{"compound": "yttrium adatom on aluminum (100)", "method": "r2SCAN+rVV10", "exchange-reaction energy with a surface atom [eV]": -1.126}